At the PET-OMAD-S (machine-learned potential) level, orthorhombic Ag$_{2}$Ca$_{3}$La$_{3}$Mg$_{4}$ [Imm2] shows a compression modulus of 35 GPa.